First-principles data

compound	theory	remark	ρ₀λ product (constant mean free path approximation) [×10⁻¹⁶ Ω m²]
B2 TiRe	TASK	not checked against measurements	6.24